Computed values

Au₂CuSnTe₄ in I4̄2m, No. 121 / HSE12 / V/N: 30.2 A^3/atom
Sr₂ScAuS₆ in Fm3̄m, No. 225 / r²SCAN / E_form: -1.16 eV/atom